| crystal | system | method | remark | result |
|---|---|---|---|---|
| gallium zinc oxide (amorphous, 1 Ga per 2 Zn) | O atom (bonded to 1 Ga and 3 Zn; 3.04 Å from the defect) at interstitial H (charge -1; as H on metal; nearest metals Zn at 1.6 Å, Zn at 1.7 Å, Zn at 2.0 Å, Zn at 2.7 Å and Zn at 3.4 Å) | HSE06 on r2SCAN geometries | such values missed their lab check; a learned potential made the glass; usually not the lowest form at this charge | nuclear quadrupole coupling constant C_Q of ¹⁷O -3.61 MHz |
| amorphous In-Ga oxide (In:Ga = 1:5) | O atom (bonded to 1 In and 2 Ga at 1.87 to 2.10 Å), defect-free, quenched sample 5 | r2SCAN with semicore states | such values missed their lab check; a learned potential made the glass | nuclear quadrupole coupling constant C_Q of ¹⁷O 5.07 MHz |
| indium gallium oxide (amorphous, 1 In per 1 Ga) | O atom (bonded to 1 In and 2 Ga; 3.18 Å from the defect) at an O vacancy with one H 3.3 Å away (charge -1; as H on metal; the missing O was bonded to 1 In and 2 Ga; the metals nearest to the vacant site are In at 1.5 Å, Ga at 1.7 Å, Ga at 2.7 Å, Ga at 3.5 Å and In at 3.7 Å) | LAK on r2SCAN geometries | such values missed their lab check; a learned potential made the glass; metals trap two of the electrons, and in HSE06 such forms are almost never as stable as charge +1 | nuclear quadrupole coupling constant C_Q of ¹⁷O 3.80 MHz |
| amorphous In-Ga-Zn oxide (In:Ga:Zn = 2:3:1) | O atom (bonded to 2 In, 1 Ga and 1 Zn at 1.95 to 2.34 Å), defect-free, quenched sample 7 | r2SCAN with semicore states | such values missed their lab check; a learned potential made the glass | nuclear quadrupole coupling constant C_Q of ¹⁷O 2.79 MHz |
| amorphous In-Zn oxide (In:Zn = 2:1) | O atom (bonded to 2 In and 1 Zn; to 3 In and 1 Zn without the defect; 1.90 Å from the defect) at an O vacancy holding one H (charge +1; as H on metal; the missing O was bonded to 3 In and 1 Zn; nearest metals In at 2.3 Å, In at 2.4 Å, In at 2.4 Å, Zn at 2.7 Å and In at 2.9 Å) | r2SCAN | such values missed their lab check; a learned potential made the glass; the structure isn't a minimum in HSE06; includes a lasting rearrangement of the glass | nuclear quadrupole coupling constant C_Q of ¹⁷O 5.38 MHz; asymmetry parameter η of the electric field gradient tensor 0.83 |
| gallium zinc oxide (amorphous, 2 Ga per 1 Zn) | O atom (bonded to 3 Ga and 1 Zn; to 2 Ga and 1 Zn without the defect; 2.79 Å from the defect) at an O vacancy holding one H (charge -1; as H on metal; the missing O was bonded to 3 Ga; nearest metals Ga at 1.2 Å, Ga at 1.8 Å, Ga at 2.8 Å, Ga at 2.9 Å and Zn at 3.5 Å) | r2SCAN | such values missed their lab check; a learned potential made the glass; metals trap two of the electrons | nuclear quadrupole coupling constant C_Q of ¹⁷O -1.25 MHz; asymmetry parameter η of the electric field gradient tensor 0.27 |
| amorphous In-Zn oxide (In:Zn = 5:1) | O atom (bonded to 3 In and 1 Zn; 3.51 Å from the defect) at interstitial H (charge -1; as H on metal; nearest metals In at 1.9 Å, In at 2.0 Å, Zn at 2.7 Å, In at 2.9 Å and In at 3.5 Å) | r2SCAN | such values missed their lab check; a learned potential made the glass; usually not the lowest form at this charge; includes a lasting rearrangement of the glass | nuclear quadrupole coupling constant C_Q of ¹⁷O -2.59 MHz; asymmetry parameter η of the electric field gradient tensor 0.70 |
| amorphous multicomponent oxide with In, Ga and Zn cations in a mole ratio of 1:4:1 | O atom (bonded to 3 Ga; 3.46 Å from the defect) at an O vacancy holding two H (charge +2; as one H on metal and a hydroxyl; the missing O was bonded to 2 Ga and 1 Zn; nearest metals Ga at 1.8 Å, Ga at 1.9 Å, Zn at 2.6 Å, Ga at 2.9 Å and Ga at 3.7 Å) | HSE06 on r2SCAN geometries | such values missed their lab check; a learned potential made the glass | nuclear quadrupole coupling constant C_Q of ¹⁷O 6.22 MHz |
| amorphous In-Ga oxide (In:Ga = 1:2) | O atom (bonded to 1 In and 2 Ga at 1.86 to 2.08 Å), defect-free, quenched sample 5 | LAK on r2SCAN geometries | such values missed their lab check; a learned potential made the glass | nuclear quadrupole coupling constant C_Q of ¹⁷O 3.49 MHz |
| indium zinc oxide (amorphous, 1 In per 3 Zn) | O atom (bonded to 4 Zn; 3.84 Å from the defect) at an O vacancy with one H 2.4 Å away (charge -1; as H on metal; the missing O was bonded to 1 In and 3 Zn; the metals nearest to the vacant site are In at 1.7 Å, Zn at 1.8 Å, Zn at 2.0 Å, Zn at 2.3 Å and In at 3.3 Å) | r2SCAN | such values missed their lab check; a learned potential made the glass; it may ionize in a larger cell; metals trap two of the electrons, and in HSE06 such forms are almost never as stable as charge +1 | nuclear quadrupole coupling constant C_Q of ¹⁷O 3.68 MHz; asymmetry parameter η of the electric field gradient tensor 0.40 |
| amorphous In₂O₃ | O atom (bonded to 4 In at 2.11 to 2.26 Å) (the lower in coupling of 2 such), pristine, quenched model 6 | LAK on r2SCAN geometries | such values missed their lab check; a learned potential made the glass | nuclear quadrupole coupling constant C_Q of ¹⁷O -1.65 MHz |
| amorphous multicomponent oxide with In, Ga and Zn cations in a mole ratio of 3:2:1 | O atom (bonded to 3 In and 1 Zn; 3.23 Å from the defect) at an O vacancy (charge 0; the missing O was bonded to 3 In; nearest metals In at 1.7 Å, In at 2.0 Å, In at 2.3 Å, Ga at 3.0 Å and Ga at 3.5 Å) | LAK on r2SCAN geometries | such values missed their lab check; a learned potential made the glass | nuclear quadrupole coupling constant C_Q of ¹⁷O 1.36 MHz |